Relaxed structures from a DFT study of S on O's site next to a vacancy of O in Ga2O3 (C2/m)

They can include metastable forms and reference structures, such as a clean host or a free molecule. Learned potentials proposed many of the starting structures, and made any amorphous part.

A periodic cell (Ga68O100S, charge +4), relaxed in HSE06:
169
Lattice="-3.3664 -4.563 -11.2802 -1.3865 -12.168 5.6401 -10.8923 6.084 -5.6401" pbc="T T T"
Ga -13.575 -1.515 -15.241
Ga -13.58 1.516 -15.24
O -13.11 -4.546 -13.493
O -13.077 -1.523 -13.49
O -13.085 1.523 -13.486
Ga -10.197 -3.028 -12.932
Ga -10.141 0.021 -12.935
O -9.235 -4.571 -12.633
O -9.185 -1.519 -12.627
Ga -13.469 -6.062 -12.322
Ga -13.407 -3.039 -12.332
Ga -13.292 -0.005 -12.318
O -5.37 -4.516 -11.665
O -11.57 -6.084 -11.63
O -11.534 -3.043 -11.639
O -11.484 0 -11.637
O -7.444 -6.095 -11.067
O -13.649 -7.611 -10.91
O -13.625 -4.552 -10.938
O -13.566 -1.554 -10.917
O -7.384 -3.185 -10.824
Ga -5.456 -6.085 -10.664
Ga -5.531 -2.837 -10.452
Ga -11.721 -10.637 -10.206
Ga -11.773 -7.614 -10.222
Ga -11.749 -4.562 -10.234
Ga -11.669 -1.555 -10.228
Ga -11.676 1.512 -10.239
Ga -8.917 -6.09 -9.951
O -9.83 -7.629 -9.921
O -9.819 -4.547 -9.907
O -9.75 -1.553 -9.886
O -9.78 1.495 -9.892
O -3.783 -6.084 -9.778
Ga -8.787 -9.11 -9.573
Ga -8.773 -3.066 -9.569
Ga -8.775 -0.019 -9.621
O -12.064 -9.121 -9.059
O -12.063 -6.084 -9.081
O -12.046 -3.057 -9.071
O -5.925 -1.516 -9.123
O -12.038 -0.024 -9.102
O -12.017 3.035 -9.089
O -12.032 -12.151 -9.049
S -6.378 -6.079 -8.458
O -7.981 -6.084 -8.246
O -8.32 -12.119 -7.892
O -8.278 -9.059 -7.803
O -8.274 -3.094 -7.795
O -8.32 -0.001 -7.841
Ga -11.53 -0.054 -7.358
Ga -11.514 3.007 -7.352
Ga -5.494 -10.619 -7.344
Ga -11.563 -9.113 -7.305
Ga -11.592 -6.088 -7.319
Ga -11.573 -3.068 -7.309
Ga -5.494 -1.532 -7.333
O -4.478 -9.09 -7.112
O -10.539 -7.58 -7.065
O -10.542 -4.593 -7.062
O -4.477 -3.064 -7.094
O -4.482 -12.121 -7.046
O -10.552 -10.616 -7.008
O -10.558 -1.565 -7.02
O -10.598 1.479 -6.98
Ga -5.347 -7.557 -6.896
Ga -5.346 -4.6 -6.896
O -10.648 4.563 -6.925
Ga -8.682 -13.621 -6.785
O -4.29 -6.079 -6.799
Ga -8.656 -10.644 -6.689
Ga -2.508 -3.042 -6.693
Ga -8.656 -1.495 -6.673
Ga -8.676 1.515 -6.664
Ga -8.738 -7.715 -6.504
Ga -8.741 -4.433 -6.502
O -6.806 -13.634 -6.103
O -6.797 -10.611 -6
O -12.899 -9.118 -6.014
O -12.929 -6.096 -6.033
O -6.793 -1.534 -5.991
O -6.804 1.534 -5.98
O -6.845 -7.573 -5.868
O -6.842 -4.577 -5.866
O -8.831 -12.173 -5.301
O -8.877 -6.076 -5.349
O -2.668 -4.534 -5.261
O -2.703 -1.54 -5.31
O -8.858 0.017 -5.265
O -8.855 -9.142 -5.209
O -8.861 -3.008 -5.212
O -8.879 3.06 -5.243
Ga -6.971 -12.103 -4.59
Ga -13.09 -7.617 -4.631
Ga -6.951 0.026 -4.585
Ga -6.966 3.057 -4.562
Ga -6.969 -9.12 -4.491
Ga -6.96 -3.018 -4.507
Ga -6.98 -6.074 -4.448
O -5.074 -12.175 -4.299
O -5.045 -9.104 -4.325
O -11.172 -7.612 -4.29
O -11.178 -4.552 -4.301
O -5.028 -3.076 -4.291
O -11.208 -1.498 -4.285
O -5.038 -0.001 -4.26
O -5.135 -15.247 -4.241
O -5.036 -6.09 -4.229
O -11.257 1.551 -4.239
Ga -4.101 -13.701 -3.984
Ga -4.082 -10.652 -4.006
Ga -4.006 -7.616 -3.98
Ga -10.223 -6.08 -3.979
Ga -4.002 -4.578 -3.959
Ga -4.048 -1.528 -4.024
Ga -10.21 0.017 -3.98
Ga -10.223 -9.142 -3.93
Ga -10.237 -3.015 -3.943
O -7.31 -10.638 -3.4
O -7.348 -7.594 -3.358
O -7.343 -4.551 -3.364
O -7.306 -1.495 -3.432
O -7.284 1.534 -3.42
O -3.62 -13.71 -2.226
O -3.623 -10.672 -2.236
O -9.785 -9.118 -2.161
O -3.585 -7.651 -2.219
O -9.796 -6.082 -2.198
O -3.598 -4.591 -2.173
O -9.764 -3.023 -2.184
O -3.563 -1.535 -2.247
O -3.606 1.536 -2.211
Ga -6.892 -1.508 -1.666
Ga -6.838 -10.662 -1.622
Ga -6.846 -7.613 -1.592
Ga -6.863 -4.566 -1.594
O -5.871 -12.2 -1.382
O -5.851 -9.135 -1.372
O -12.004 -4.532 -1.355
O -5.881 -3.028 -1.366
O -5.851 -6.081 -1.34
Ga -3.951 -12.188 -1.077
Ga -3.937 -9.171 -1.071
Ga -3.953 -6.161 -1.104
Ga -3.985 -3.061 -1.115
Ga -3.975 0.013 -1.134
Ga -10.083 -7.595 -1.008
Ga -10.089 -4.552 -1.036
O -2.036 -6.156 -0.456
O -2.034 -9.159 -0.389
O -1.995 -3.106 -0.364
O -8.202 -7.59 -0.324
O -8.224 -4.571 -0.337
O -4.1 -10.664 0.336
O -4.09 -7.599 0.329
O -10.279 -6.091 0.385
O -4.027 -4.45 0.449
Ga -2.15 -4.774 0.825
Ga -2.206 -10.669 0.996
Ga -2.218 -7.666 1.019
O -6.424 -9.109 1.374
O -6.415 -6.045 1.378
Ga -5.442 -10.638 1.632
Ga -5.442 -7.58 1.617
O -2.528 -12.179 2.169
O -2.556 -9.154 2.167
O -2.561 -6.087 2.15
Ga -2.021 -12.146 3.905
Ga -2.052 -9.089 3.913

A periodic cell (Ga68O100S, charge +2), relaxed in HSE06:
169
Lattice="-3.3664 -4.563 -11.2802 -1.3865 -12.168 5.6401 -10.8923 6.084 -5.6401" pbc="T T T"
Ga -13.549 1.524 -15.249
O -13.108 -4.567 -13.467
O -13.462 -1.524 -13.516
O -13.1 1.523 -13.471
Ga -10.195 -3.039 -12.938
Ga -10.194 -0.016 -12.945
O -9.2 -1.526 -12.653
O -9.213 -4.555 -12.647
Ga -13.465 -6.092 -12.318
Ga -13.439 -3.109 -12.248
Ga -13.435 0.069 -12.247
O -5.389 -4.569 -11.664
O -11.567 -3.018 -11.663
O -11.563 -0.033 -11.669
O -11.555 -6.075 -11.63
O -7.434 -6.089 -11.009
O -13.616 -7.594 -10.912
O -13.605 -4.569 -10.889
O -7.452 -3.062 -10.913
O -13.618 -1.523 -10.901
Ga -5.547 -6.069 -10.329
Ga -11.716 -10.658 -10.234
Ga -11.745 -7.619 -10.222
Ga -11.71 -4.577 -10.22
Ga -5.555 -3.059 -10.23
Ga -11.706 -1.529 -10.222
Ga -11.706 1.532 -10.225
O -9.828 -7.65 -9.906
O -3.631 -6.097 -9.913
O -9.793 -4.576 -9.911
O -9.786 -1.539 -9.916
O -9.778 1.526 -9.931
Ga -8.839 -6.125 -9.814
Ga -8.797 -9.152 -9.606
Ga -8.788 -3.055 -9.603
Ga -8.813 -0.012 -9.627
O -5.761 -7.627 -9.191
O -12.074 -12.186 -9.074
O -12.092 -9.151 -9.08
O -12.06 -6.09 -9.075
O -5.841 -4.579 -9.093
O -12.026 -3.054 -9.073
O -5.919 -1.554 -9.064
O -12.016 0.005 -9.085
O -12.03 3.05 -9.093
O -8.325 -12.21 -7.856
O -8.346 0.007 -7.856
O -8.394 -9.201 -7.806
Ga -4.611 -7.599 -7.821
S -7.817 -6.222 -7.821
O -8.343 -3.019 -7.82
Ga -5.45 -13.681 -7.3
Ga -5.501 -10.626 -7.299
Ga -11.676 -9.183 -7.315
Ga -11.64 -6.064 -7.304
Ga -5.52 -4.592 -7.276
Ga -11.575 -3.041 -7.294
Ga -5.462 -1.547 -7.288
Ga -11.567 0.008 -7.307
Ga -11.563 3.05 -7.333
O -4.493 -12.143 -6.999
O -10.612 -10.655 -6.997
O -10.716 -7.631 -7.019
O -10.587 -4.582 -7.009
O -4.492 -3.074 -6.995
O -10.595 -1.517 -7.008
O -10.577 1.532 -7.02
O -10.574 4.566 -7.024
O -4.483 -9.153 -6.915
O -4.473 -6.053 -6.908
Ga -8.679 -13.724 -6.682
Ga -8.685 -10.734 -6.706
Ga -2.582 -3.032 -6.688
Ga -8.686 -1.487 -6.682
Ga -8.661 1.521 -6.717
Ga -8.927 -7.752 -6.635
Ga -8.707 -4.468 -6.579
O -6.794 -13.698 -5.996
O -6.822 -10.626 -5.96
O -12.967 -9.149 -5.995
O -12.951 -6.076 -6.001
O -6.804 -1.499 -5.99
O -6.791 1.522 -5.982
O -6.779 -4.491 -5.865
O -8.848 -12.172 -5.281
O -2.714 -1.52 -5.288
O -8.851 0.016 -5.279
O -8.795 3.048 -5.331
O -8.784 -9.055 -5.233
O -8.801 -6.118 -5.192
O -2.716 -4.562 -5.248
O -8.868 -3.02 -5.244
Ga -6.963 -12.232 -4.582
Ga -13.11 -7.598 -4.604
Ga -6.95 -2.967 -4.561
Ga -6.97 0.033 -4.581
Ga -6.923 3.047 -4.598
Ga -6.984 -9.286 -4.419
Ga -7.017 -5.907 -4.392
O -5.029 -15.214 -4.275
O -5.061 -12.171 -4.256
O -5.091 -9.139 -4.282
O -11.179 -7.6 -4.298
O -5.11 -6.072 -4.276
O -11.182 -4.561 -4.283
O -11.19 -1.512 -4.264
O -5.057 0.024 -4.263
O -11.163 1.516 -4.275
O -5.05 -3.015 -4.236
Ga -10.133 3.03 -4.121
Ga -4.062 -13.689 -3.973
Ga -4.071 -10.654 -3.973
Ga -10.215 -9.116 -3.965
Ga -4.109 -7.599 -4.003
Ga -10.215 -6.077 -3.953
Ga -4.089 -4.554 -3.989
Ga -10.22 -3.034 -3.953
Ga -4.057 -1.495 -4.002
Ga -10.18 -0.01 -3.967
O -7.219 -7.609 -3.503
O -7.345 -10.746 -3.356
O -7.322 -1.473 -3.421
O -7.338 1.557 -3.421
O -7.348 -4.444 -3.316
O -3.594 -13.693 -2.203
O -3.603 -10.648 -2.208
O -9.691 -9.113 -2.222
O -3.632 -7.605 -2.231
O -9.711 -6.073 -2.2
O -3.618 -4.576 -2.222
O -9.757 -3.035 -2.186
O -3.568 -1.505 -2.247
O -3.577 1.516 -2.212
Ga -6.823 -7.606 -1.668
Ga -6.856 -1.498 -1.657
Ga -6.815 -10.685 -1.592
Ga -6.825 -4.518 -1.561
O -5.841 -12.204 -1.352
O -5.852 -9.137 -1.402
O -5.863 -6.071 -1.389
O -11.984 -4.556 -1.381
O -5.838 -2.997 -1.336
Ga -3.925 -9.124 -1.057
Ga -10.049 -7.588 -1.06
Ga -3.943 -6.089 -1.063
Ga -3.911 -3.031 -1.111
Ga -3.921 -0.003 -1.084
Ga -3.937 -12.171 -1.047
Ga -10.082 -4.559 -1.034
O -2.039 -9.122 -0.373
O -8.162 -7.599 -0.376
O -2.04 -6.082 -0.389
O -2.031 -3.051 -0.437
O -8.201 -4.557 -0.329
O -4.091 -7.6 0.346
O -4.098 -10.639 0.355
O -10.235 -6.097 0.361
O -4.103 -4.561 0.358
Ga -2.212 -10.64 1.045
Ga -2.199 -4.597 0.952
Ga -2.206 -7.606 1.052
O -6.417 -9.127 1.361
O -6.433 -6.1 1.377
Ga -5.426 -7.611 1.649
Ga -5.427 -10.644 1.658
O -2.531 -12.166 2.195
O -2.54 -9.124 2.203
O -2.545 -6.068 2.194
Ga -2.064 -12.166 3.964

A periodic cell (Ga68O100S), relaxed in HSE06:
169
Lattice="-3.3664 -4.563 -11.2802 -1.3865 -12.168 5.6401 -10.8923 6.084 -5.6401" pbc="T T T"
Ga -13.571 1.525 -15.261
O -13.125 -4.562 -13.486
O -13.114 -1.522 -13.487
O -13.108 1.514 -13.485
Ga -10.209 -3.055 -12.942
Ga -10.218 -0.007 -12.94
O -9.236 -1.53 -12.654
O -9.228 -4.572 -12.596
Ga -13.472 -6.089 -12.346
Ga -13.486 -3.031 -12.349
Ga -13.462 -0.002 -12.324
O -11.553 -6.035 -11.65
O -5.384 -4.553 -11.668
O -11.563 -3.084 -11.641
O -11.56 -0.024 -11.644
O -7.452 -6.061 -11.017
O -13.588 -7.576 -10.914
O -13.667 -4.566 -10.925
O -7.462 -3.052 -10.928
O -13.602 -1.544 -10.911
Ga -11.858 -4.557 -10.282
Ga -5.567 -3.028 -10.251
Ga -11.702 -10.633 -10.226
Ga -11.703 -7.596 -10.244
Ga -5.571 -6.081 -10.248
Ga -11.696 -1.535 -10.245
Ga -11.716 1.502 -10.235
O -9.808 -7.495 -9.98
O -3.644 -6.083 -9.934
Ga -8.988 -5.79 -9.916
O -9.792 -1.63 -9.92
O -9.804 1.463 -9.908
Ga -8.814 -9.018 -9.61
Ga -8.877 -3.257 -9.644
Ga -8.828 -0.087 -9.63
O -12.048 -12.156 -9.074
O -12.04 -9.102 -9.075
O -5.812 -7.631 -9.107
O -11.989 -6.04 -9.088
O -5.814 -4.535 -9.105
O -12.002 -3.08 -9.086
O -5.901 -1.516 -9.079
O -12.047 -0.026 -9.079
O -12.039 3.029 -9.085
S -7.937 -6.101 -7.969
O -8.382 -3.009 -7.853
O -8.357 0.008 -7.86
O -8.367 -12.194 -7.847
O -8.379 -9.171 -7.828
Ga -5.473 -10.647 -7.299
Ga -11.601 -9.136 -7.299
Ga -5.501 -7.596 -7.294
Ga -11.572 -6.078 -7.293
Ga -5.477 -4.567 -7.296
Ga -11.585 -3.038 -7.293
Ga -5.446 -1.525 -7.306
Ga -11.599 0.005 -7.301
Ga -11.588 3.046 -7.308
O -4.481 -12.171 -7.017
O -10.62 -10.658 -7.001
O -4.495 -9.122 -7.006
O -10.614 -7.613 -7.006
O -4.483 -6.089 -6.992
O -10.586 -4.556 -7.024
O -4.462 -3.046 -7.012
O -10.612 -1.513 -7.006
O -10.605 1.521 -7.021
O -10.588 4.559 -7.024
Ga -8.708 -13.713 -6.674
Ga -8.7 -10.692 -6.691
Ga -2.552 -3.046 -6.695
Ga -8.683 -1.498 -6.714
Ga -8.693 1.521 -6.688
Ga -8.727 -7.712 -6.576
Ga -8.691 -4.463 -6.592
O -6.802 -13.693 -6.01
O -6.811 -10.668 -5.996
O -12.942 -9.14 -6.005
O -12.924 -6.083 -6.012
O -6.794 -1.508 -6.012
O -6.796 1.523 -6.005
O -6.771 -7.67 -5.911
O -6.752 -4.498 -5.917
O -8.864 -12.192 -5.279
O -2.713 -4.575 -5.274
O -8.855 -3.023 -5.253
O -2.697 -1.517 -5.294
O -8.848 0.001 -5.289
O -8.846 3.042 -5.27
O -8.871 -9.161 -5.244
O -8.847 -6.092 -5.223
Ga -6.97 -12.174 -4.597
Ga -6.952 -9.131 -4.56
Ga -13.092 -7.616 -4.6
Ga -6.93 -3.035 -4.574
Ga -6.953 0.007 -4.618
Ga -6.961 3.049 -4.587
Ga -6.963 -6.087 -4.548
O -5.024 -15.196 -4.293
O -5.054 -12.177 -4.27
O -11.18 -7.631 -4.27
O -11.177 -4.577 -4.276
O -5.024 -3.024 -4.256
O -11.186 -1.529 -4.266
O -5.044 0.018 -4.275
O -11.166 1.504 -4.291
O -5.045 -9.123 -4.236
O -5.044 -6.083 -4.243
Ga -4.05 -13.686 -3.983
Ga -4.099 -10.653 -3.96
Ga -10.226 -9.174 -3.957
Ga -4.053 -7.602 -3.971
Ga -10.201 -6.105 -3.952
Ga -4.057 -4.557 -3.976
Ga -10.208 -3.051 -3.967
Ga -4.042 -1.499 -4.005
Ga -10.19 -0.011 -3.991
Ga -10.209 3.038 -3.986
O -7.289 -10.655 -3.427
O -7.309 -7.611 -3.396
O -7.3 -4.554 -3.406
O -7.3 -1.506 -3.448
O -7.293 1.517 -3.436
O -3.579 -13.688 -2.212
O -3.583 -10.651 -2.205
O -9.739 -9.132 -2.195
O -3.586 -7.604 -2.196
O -9.741 -6.088 -2.184
O -3.597 -4.561 -2.201
O -9.732 -3.041 -2.199
O -3.569 -1.51 -2.248
O -3.608 1.524 -2.223
Ga -6.834 -10.654 -1.653
Ga -6.845 -1.519 -1.684
Ga -6.832 -7.61 -1.635
Ga -6.828 -4.562 -1.642
O -5.84 -12.172 -1.371
O -5.843 -9.134 -1.362
O -5.846 -6.086 -1.354
O -11.976 -4.556 -1.384
O -5.849 -3.029 -1.393
Ga -3.924 -3.022 -1.065
Ga -3.894 0 -1.078
Ga -3.926 -12.171 -1.049
Ga -3.931 -9.124 -1.042
Ga -10.07 -7.608 -1.03
Ga -3.938 -6.075 -1.034
Ga -10.07 -4.566 -1.036
O -2.04 -9.127 -0.366
O -2.048 -6.08 -0.362
O -8.184 -4.55 -0.36
O -2.037 -3.038 -0.383
O -8.181 -7.599 -0.349
O -4.092 -10.646 0.36
O -4.1 -7.599 0.368
O -10.229 -6.072 0.374
O -4.101 -4.536 0.37
Ga -2.202 -10.654 1.043
Ga -2.196 -4.573 1.031
Ga -2.212 -7.607 1.053
O -6.433 -9.096 1.363
O -6.423 -6.019 1.378
Ga -5.448 -10.62 1.644
Ga -5.454 -7.559 1.659
O -2.525 -12.176 2.195
O -2.54 -9.136 2.199
O -2.545 -6.09 2.202
Ga -2.062 -12.169 3.97
Ga -2.097 -9.133 3.977

A periodic cell (Ga68O100S, charge +4), relaxed in DD-r2SCAN (26.5% exact exchange):
169
Lattice="-3.3153 -4.5262 -11.2031 -1.3831 -12.0698 5.6015 -10.7797 6.0349 -5.6015" pbc="T T T"
Ga -13.413 -1.5 -15.134
Ga -13.418 1.505 -15.134
O -12.952 -4.511 -13.401
O -12.921 -1.509 -13.396
O -12.929 1.512 -13.392
Ga -10.085 -3.003 -12.845
Ga -10.026 0.022 -12.847
O -9.126 -4.534 -12.549
O -9.075 -1.508 -12.543
Ga -13.318 -6.014 -12.238
Ga -13.257 -3.016 -12.247
Ga -13.14 -0.003 -12.232
O -5.3 -4.477 -11.578
O -11.404 -3.017 -11.555
O -11.35 0.001 -11.552
O -11.437 -6.035 -11.547
O -7.361 -6.045 -10.986
O -13.482 -4.514 -10.866
O -13.505 -7.548 -10.84
O -7.301 -3.152 -10.756
O -13.422 -1.539 -10.845
Ga -5.391 -6.035 -10.584
Ga -5.461 -2.816 -10.377
Ga -11.649 -7.553 -10.154
Ga -11.626 -4.521 -10.164
Ga -11.544 -1.539 -10.159
Ga -11.55 1.503 -10.168
Ga -11.596 -10.552 -10.138
O -9.726 -7.571 -9.853
Ga -8.827 -6.039 -9.883
O -9.716 -4.504 -9.838
O -9.646 -1.535 -9.816
O -9.673 1.486 -9.822
O -3.73 -6.034 -9.708
Ga -8.671 -0.015 -9.554
Ga -8.687 -9.04 -9.51
Ga -8.673 -3.035 -9.506
O -5.86 -1.504 -9.06
O -11.912 -12.054 -8.987
O -11.946 -9.048 -8.998
O -11.942 -6.034 -9.02
O -11.928 -3.029 -9.008
O -11.92 -0.02 -9.038
O -11.898 3.013 -9.025
S -6.313 -6.029 -8.396
O -7.91 -6.035 -8.177
O -8.221 -12.02 -7.836
O -8.177 -8.983 -7.755
O -8.22 -0.001 -7.787
O -8.172 -3.07 -7.748
Ga -5.434 -10.533 -7.293
Ga -11.447 -9.038 -7.257
Ga -11.477 -6.038 -7.271
Ga -11.457 -3.044 -7.259
Ga -5.432 -1.517 -7.283
Ga -11.416 -0.054 -7.306
Ga -11.402 2.982 -7.299
O -4.417 -9.019 -7.063
O -4.424 -12.022 -7
O -10.438 -10.528 -6.965
O -10.427 -7.518 -7.022
O -10.43 -4.556 -7.019
O -4.417 -3.034 -7.045
O -10.444 -1.553 -6.976
O -10.485 1.467 -6.934
O -10.537 4.526 -6.879
Ga -5.278 -7.496 -6.844
O -4.231 -6.028 -6.754
Ga -5.277 -4.559 -6.846
Ga -8.586 -13.511 -6.734
Ga -8.561 -10.554 -6.642
Ga -2.471 -3.014 -6.645
Ga -8.562 -1.484 -6.627
Ga -8.582 1.503 -6.619
Ga -8.639 -7.645 -6.471
Ga -8.642 -4.402 -6.468
O -6.728 -13.521 -6.054
O -6.718 -10.523 -5.955
O -12.764 -9.043 -5.968
O -12.795 -6.045 -5.987
O -6.714 -1.522 -5.947
O -6.726 1.523 -5.936
O -6.767 -7.509 -5.83
O -6.764 -4.54 -5.829
O -8.741 -12.072 -5.268
O -8.785 -6.026 -5.315
O -2.671 -1.525 -5.275
O -8.765 -9.066 -5.183
O -2.637 -4.495 -5.228
O -8.77 -2.983 -5.186
O -8.767 0.017 -5.234
O -8.788 3.036 -5.213
Ga -6.899 -12.005 -4.56
Ga -12.96 -7.553 -4.598
Ga -6.879 0.026 -4.555
Ga -6.899 -9.045 -4.463
Ga -6.889 -2.993 -4.48
Ga -6.894 3.032 -4.533
Ga -6.91 -6.024 -4.42
O -5.02 -12.075 -4.265
O -4.992 -9.026 -4.292
O -11.062 -7.548 -4.259
O -11.067 -4.514 -4.269
O -4.975 -3.052 -4.257
O -11.095 -1.484 -4.253
O -5.078 -15.123 -4.207
O -4.983 -6.039 -4.2
O -4.985 -0.002 -4.226
O -11.142 1.541 -4.206
Ga -4.05 -13.589 -3.955
Ga -4.033 -10.564 -3.978
Ga -10.112 -6.028 -3.954
Ga -3.999 -1.516 -3.993
Ga -10.099 0.018 -3.951
Ga -10.113 -9.065 -3.906
Ga -3.955 -7.552 -3.948
Ga -3.951 -4.541 -3.929
Ga -10.127 -2.989 -3.919
O -7.243 -10.552 -3.377
O -7.241 -1.483 -3.411
O -7.219 1.522 -3.397
O -7.281 -7.532 -3.337
O -7.277 -4.513 -3.344
O -3.571 -13.596 -2.21
O -3.577 -10.583 -2.221
O -3.54 -7.586 -2.201
O -9.693 -6.033 -2.185
O -3.551 -4.552 -2.157
O -9.66 -2.998 -2.171
O -3.517 -1.522 -2.228
O -3.559 1.525 -2.195
O -9.682 -9.043 -2.149
Ga -6.831 -1.495 -1.658
Ga -6.776 -10.573 -1.612
Ga -6.784 -7.549 -1.583
Ga -6.802 -4.526 -1.586
O -5.81 -12.098 -1.374
O -5.792 -9.058 -1.365
O -5.823 -3.001 -1.359
O -5.792 -6.028 -1.335
O -11.888 -4.495 -1.347
Ga -3.909 -12.086 -1.067
Ga -3.897 -9.094 -1.062
Ga -3.913 -6.107 -1.091
Ga -3.944 -3.036 -1.104
Ga -3.934 0.015 -1.124
Ga -9.986 -7.534 -1.004
Ga -9.991 -4.516 -1.03
O -2.013 -9.084 -0.382
O -2.014 -6.106 -0.446
O -1.977 -3.08 -0.355
O -8.122 -7.529 -0.321
O -8.145 -4.534 -0.333
O -4.064 -10.577 0.332
O -4.055 -7.537 0.326
O -10.185 -6.042 0.378
O -3.995 -4.418 0.44
Ga -2.132 -4.732 0.824
Ga -2.188 -10.581 0.991
Ga -2.199 -7.602 1.012
O -6.368 -9.037 1.368
O -6.363 -6 1.37
Ga -5.388 -10.552 1.623
Ga -5.39 -7.521 1.609
O -2.547 -6.035 2.137
O -2.518 -12.079 2.156
O -2.544 -9.078 2.154
Ga -2.018 -12.047 3.881
Ga -2.045 -9.014 3.888

A periodic cell (Ga68O100S, charge +2), relaxed in DD-r2SCAN (26.5% exact exchange):
169
Lattice="-3.3153 -4.5262 -11.2031 -1.3831 -12.0698 5.6015 -10.7797 6.0349 -5.6015" pbc="T T T"
Ga -13.392 1.51 -15.146
O -12.958 -4.531 -13.375
O -13.309 -1.514 -13.423
O -12.949 1.508 -13.38
Ga -10.081 -0.017 -12.857
Ga -10.082 -3.017 -12.85
O -9.103 -4.52 -12.563
O -9.09 -1.515 -12.57
Ga -13.318 -6.044 -12.233
Ga -13.292 -3.084 -12.165
Ga -13.288 0.065 -12.164
O -5.316 -4.533 -11.583
O -11.437 -2.995 -11.58
O -11.433 -0.035 -11.586
O -11.424 -6.028 -11.547
O -7.347 -6.041 -10.936
O -13.473 -7.534 -10.842
O -13.461 -4.534 -10.818
O -7.366 -3.041 -10.842
O -13.474 -1.512 -10.83
Ga -5.478 -6.021 -10.259
Ga -11.591 -10.574 -10.166
Ga -11.621 -7.559 -10.154
Ga -11.585 -4.541 -10.152
Ga -5.485 -3.035 -10.163
Ga -11.582 -1.519 -10.153
Ga -11.582 1.516 -10.157
O -9.673 1.509 -9.862
O -9.723 -7.593 -9.839
Ga -8.74 -6.078 -9.752
O -3.58 -6.051 -9.846
O -9.687 -4.54 -9.843
O -9.681 -1.53 -9.846
Ga -8.71 -0.015 -9.56
Ga -8.692 -9.081 -9.539
Ga -8.684 -3.033 -9.537
O -5.695 -7.57 -9.131
O -11.955 -12.089 -9.011
O -11.974 -9.08 -9.02
O -11.94 -6.042 -9.014
O -5.771 -4.541 -9.033
O -11.907 -3.032 -9.011
O -5.856 -1.544 -9.002
O -11.897 0.002 -9.023
O -11.911 3.022 -9.031
O -8.227 -12.112 -7.802
O -8.297 -9.13 -7.752
Ga -4.562 -7.539 -7.765
S -7.727 -6.176 -7.771
O -8.244 -2.997 -7.766
O -8.248 0.004 -7.803
Ga -5.393 -13.573 -7.252
Ga -11.561 -9.109 -7.267
Ga -11.525 -6.017 -7.256
Ga -11.451 0.005 -7.258
Ga -11.446 3.023 -7.285
Ga -5.447 -10.544 -7.25
Ga -5.464 -4.553 -7.226
Ga -11.46 -3.019 -7.245
Ga -5.405 -1.536 -7.239
O -4.44 -12.047 -6.954
O -10.5 -10.569 -6.951
O -10.604 -7.572 -6.973
O -10.475 -4.548 -6.962
O -10.482 -1.508 -6.963
O -10.464 1.518 -6.977
O -10.461 4.527 -6.982
O -4.432 -9.083 -6.869
O -4.421 -6.003 -6.862
O -4.438 -3.05 -6.948
Ga -8.594 -10.649 -6.656
Ga -8.567 1.508 -6.671
Ga -8.585 -13.615 -6.636
Ga -8.83 -7.691 -6.587
Ga -2.547 -3.01 -6.641
Ga -8.592 -1.477 -6.634
Ga -8.614 -4.433 -6.533
O -6.718 -13.59 -5.951
O -12.834 -9.077 -5.951
O -12.818 -6.028 -5.956
O -6.748 -10.545 -5.915
O -6.729 -1.487 -5.944
O -6.716 1.508 -5.938
O -6.707 -4.452 -5.822
O -2.684 -1.51 -5.255
O -8.706 3.022 -5.299
O -8.76 -12.077 -5.248
O -8.696 -8.987 -5.2
O -8.714 -6.073 -5.162
O -2.686 -4.527 -5.216
O -8.781 -2.995 -5.211
O -8.763 0.016 -5.246
Ga -6.892 -12.135 -4.55
Ga -12.982 -7.54 -4.574
Ga -6.9 0.032 -4.55
Ga -6.853 3.021 -4.569
Ga -6.882 -2.943 -4.529
Ga -6.914 -9.213 -4.391
Ga -6.946 -5.861 -4.365
O -11.071 -7.542 -4.267
O -11.073 -4.526 -4.252
O -4.975 -15.091 -4.246
O -5.009 -12.074 -4.224
O -5.038 -9.067 -4.25
O -5.057 -6.025 -4.245
O -5 -2.992 -4.202
O -11.081 -1.501 -4.233
O -5.006 0.023 -4.23
O -11.052 1.502 -4.245
Ga -10.024 3.003 -4.089
Ga -4.06 -7.539 -3.975
Ga -4.04 -4.518 -3.963
Ga -4.009 -1.484 -3.974
Ga -4.013 -13.579 -3.945
Ga -4.022 -10.569 -3.946
Ga -10.11 -9.047 -3.938
Ga -10.112 -6.031 -3.927
Ga -10.114 -3.011 -3.925
Ga -10.074 -0.012 -3.94
O -7.152 -7.549 -3.481
O -7.259 -1.46 -3.398
O -7.274 1.544 -3.397
O -7.278 -10.662 -3.333
O -7.282 -4.41 -3.294
O -3.548 -13.585 -2.188
O -3.559 -10.564 -2.194
O -9.587 -9.041 -2.209
O -3.587 -7.545 -2.217
O -9.607 -6.027 -2.188
O -3.574 -4.541 -2.209
O -9.655 -3.011 -2.172
O -3.523 -1.495 -2.232
O -3.533 1.503 -2.197
Ga -6.762 -7.546 -1.659
Ga -6.753 -10.601 -1.582
Ga -6.762 -4.483 -1.551
Ga -6.796 -1.487 -1.647
O -5.794 -9.064 -1.396
O -5.804 -6.024 -1.383
O -11.867 -4.522 -1.377
O -5.783 -12.108 -1.345
O -5.78 -2.973 -1.33
Ga -9.952 -7.528 -1.053
Ga -3.904 -6.042 -1.056
Ga -3.871 -3.009 -1.103
Ga -3.88 -0.004 -1.076
Ga -3.898 -12.075 -1.04
Ga -3.887 -9.052 -1.05
Ga -9.984 -4.524 -1.028
O -2.019 -9.051 -0.367
O -8.082 -7.539 -0.37
O -2.019 -6.036 -0.384
O -2.009 -3.029 -0.432
O -8.122 -4.523 -0.325
O -4.065 -10.554 0.348
O -4.058 -7.54 0.34
O -10.143 -6.05 0.352
O -4.069 -4.525 0.351
Ga -2.181 -4.562 0.944
Ga -2.196 -10.556 1.036
Ga -2.191 -7.547 1.043
O -6.363 -9.055 1.355
O -6.379 -6.053 1.371
Ga -5.375 -10.559 1.648
Ga -5.374 -7.552 1.639
O -2.521 -12.07 2.179
O -2.531 -9.052 2.187
O -2.534 -6.021 2.178
Ga -2.058 -12.069 3.935
